Calculated properties

r²SCAN gives tetragonal PdCe2N2H2 in I4/mmm a volume of 13.7 Å³/atom. PBE predicts that hexagonal Pt3UB2 in P6/mmm has a volume of 14.4 Å³/atom.